With r2SCAN meta-GGA, we obtain for Mg3BeC2 [Pn-3m] (remark: doubtful: the cell and its end members may not have kept one structure) an energy of mixing from Mg2C and Be2C in the Fm-3m structure of 239.7 meV/atom.